Ag/Cu(111) (single adatom, 1.5% biaxial tensile strain) by GGA-PBEsol (remark: not checked against measurements) => hopping diffusion barrier in the easiest direction 0.049 eV
a single Ti adatom on Ir(111) under 1.5% of biaxial tension by r2SCAN+rVV10 (remark: not checked against measurements) => hopping diffusion barrier in the easiest direction 0.453 eV
single Nb atom adsorbed on Re(0001) by GGA-PBEsol (remark: the same calculation in r2SCAN+rVV10 missed its lab check on barriers) => hopping diffusion barrier in the easiest direction 0.217 eV
one C adatom on bare c-TaN(100) (distorted) by rev-vdW-DF2 (remark: the same calculation in r2SCAN+rVV10 missed its lab check on barriers; the adatom is metastable, as it's lower once it enters or rearranges the surface; it may sink or react before it hops; a soft, vacancy-free slab, unlike the real crystal) => hopping diffusion barrier in the easiest direction 2.119 eV, hopping diffusion barrier in the second easiest direction 2.169 eV
one adsorbed V atom on the bare (110) surface of InP by r2SCAN+rVV10 (remark: this method missed its lab check on barriers; the adatom is metastable, as it's lower once it enters or rearranges the surface; it may sink or react before it hops; it lies within the top layers, so is no ordinary adatom; functionals disagree on its spin) => hopping diffusion barrier in the easiest direction 0.515 eV
Co/Rh(111) (single adatom, 1.5% biaxial tensile strain) by GGA-PBEsol (remark: not checked against measurements) => hopping diffusion barrier in the easiest direction 0.247 eV
a single W adatom on Ag(111) under 1.5% of biaxial tension by r2SCAN+rVV10 (remark: not checked against measurements) => hopping diffusion barrier in the easiest direction 0.036 eV
single Os atom adsorbed on Hf(0001) by RPBE (remark: the same calculation in r2SCAN+rVV10 missed its lab check on barriers; the slab's magnetism may be an artefact) => hopping diffusion barrier in the easiest direction 0.293 eV
single W adatom on Ru(0001) with Ga in a quarter of its top layer by GGA-PBEsol (remark: not checked against measurements; the added element's arrangement is assumed) => hopping diffusion barrier in the easiest direction 1.422 eV
single Cu atom adsorbed on Os(0001) by r2SCAN+rVV10 (remark: this method missed its lab check on barriers) => hopping diffusion barrier in the easiest direction 0.166 eV
single Pd atom adsorbed on Al(100) by r2SCAN+rVV10 (remark: this method missed its lab check on barriers; the adatom is partly embedded, or the surface buckles under it) => hopping diffusion barrier in the easiest direction 1.337 eV
a single Ge adatom on bare CoSi2(111), ending in a Si-Co-Si trilayer by rev-vdW-DF2 (remark: the same calculation in r2SCAN+rVV10 missed its lab check on barriers) => hopping diffusion barrier in the easiest direction 0.592 eV
single Ta adatom on monolayer WSe2 by GGA-PBEsol (remark: the same calculation in r2SCAN+rVV10 missed its lab check on barriers; a closer site of lower spin may have been missed; the adatom is metastable, as it's lower once it enters or rearranges the surface; it may sink or react before it hops) => hopping diffusion barrier in the easiest direction 0.749 eV
atomic Cr on a single HfS2 sheet (1T polytype, isolated adatom) by GGA-PBEsol (remark: the same calculation in r2SCAN+rVV10 missed its lab check on barriers; a closer site of lower spin may have been missed) => hopping diffusion barrier in the easiest direction 0.819 eV
single Ge atom adsorbed on Ta(110) by GGA-PBEsol (remark: the same calculation in r2SCAN+rVV10 missed its lab check on barriers) => hopping diffusion barrier in the easiest direction 0.606 eV
single Pt atom adsorbed on Mo(211) by r2SCAN+rVV10 (remark: this method missed its lab check on barriers; the slab's magnetism may be an artefact) => hopping diffusion barrier in the easiest direction 0.420 eV, hopping diffusion barrier in the second easiest direction 1.218 eV, barrier for exchange with a surface atom 1.483 eV